{"formula": "clean (110) surface of tungsten", "case": "MoF6 adsorbed on a full inhibitor layer of butanal (bound by butanal → C4H7O* + ½ H2; 4.0 per nm²), surface cell area 1.48 nm²", "xc": "transition-state theory on r2SCAN+rVV10", "remark": "not checked against measurements; the adsorbed precursor is ionized, so this holds only at about one per cell; with estimated vibrations", "Arrhenius activation energy for molecular desorption (400 °C) [eV]": 1.02, "log10(ν_des / s⁻¹) for desorption of the intact molecule at 400 °C": 15.3, "log10 of the rate constant for non-dissociative desorption in s⁻¹ at 250 °C": 5.4, "log10 of the rate constant for non-dissociative desorption in s⁻¹ at 400 °C": 7.7, "log10 of the rate constant for non-dissociative desorption in s⁻¹ at 550 °C": 9.0}
{"formula": "bare TiN(100)", "case": "bis(ethylcyclopentadienyl)ruthenium adsorbed on a full inhibitor layer of imidazole (bound by imidazole → C3H3N2* + ½ H2; 3.9 per nm²), less one molecule per cell,, 1.78 nm² cell", "xc": "transition-state theory on r2SCAN+rVV10", "remark": "not checked against measurements; the inhibitors move aside, over an unknown barrier; with estimated vibrations", "Arrhenius activation energy for molecular desorption (250 °C) [eV]": 1.48, "log10(ν_des / s⁻¹) for desorption of the intact molecule at 250 °C": 17.8, "log10 of the rate constant for non-dissociative desorption in s⁻¹ at 150 °C": 0.2, "log10 of the rate constant for non-dissociative desorption in s⁻¹ at 250 °C": 3.6, "log10 of the rate constant for non-dissociative desorption in s⁻¹ at 350 °C": 5.8}
{"formula": "OH-terminated amorphous HfO2 (6.7 OH nm⁻²)", "case": "reaction Hf(NMe2)4 → HfC8H24N4(H)* (in which the surface's O-H bond parts, with what it took from the surface in brackets; Hf(NMe2)4 = tetrakis(dimethylamido)hafnium) at a full inhibitor layer of benzoic acid (bound by PhCOOH + OH* → C7H5O2* + H2O; 5.0 per nm²), less one molecule per cell,, 1.19 nm² slab cell, gas phase at 10 Pa", "xc": "transition-state theory on optB88-vdW//r2SCAN+rVV10", "remark": "not checked against measurements; from a constrained structure, not a true saddle; one patch of a glass that a learned potential made; the product can fall back, so it assumes a further step that takes 1 s; with estimated vibrations", "log10(r_net / s⁻¹) per site at 150 °C, competing reactions neglected": -16.9, "log10(r_net / s⁻¹) per site at 250 °C, competing reactions neglected": -17.6, "log10(r_net / s⁻¹) per site at 350 °C, competing reactions neglected": -18.1}
{"formula": "OH-terminated amorphous SiO2 (4.1 OH nm⁻²)", "case": "reaction O-H* + Ru(EtCp)2 → O-Ru(EtCp)* + EtCpH (Ru(EtCp)2 = bis(ethylcyclopentadienyl)ruthenium) at a full inhibitor layer of benzoic acid (bound by PhCOOH + OH* → C7H5O2* + H2O; 3.4 per nm²), 1.45 nm² slab cell, gas phase at 10 Pa", "xc": "transition-state theory on r2SCAN+rVV10", "remark": "not checked against measurements; from a constrained structure, not a true saddle; one patch of a glass that a learned potential made; the final products' energy is unknown; the slab has a lower form; with estimated vibrations", "log10(r_net / s⁻¹) per site at 150 °C, competing reactions neglected": -78.1, "log10(r_net / s⁻¹) per site at 250 °C, competing reactions neglected": -63.8, "log10(r_net / s⁻¹) per site at 350 °C, competing reactions neglected": -54.1}